Calculated properties

hexagonal diamond elemental silicon, +1.2% (0001) biaxial strain
functional: SCC-DFTB (tight binding)
strain energy: 4.049 meV atom⁻¹
average in-plane stress (tensile positive): 2.611 GPa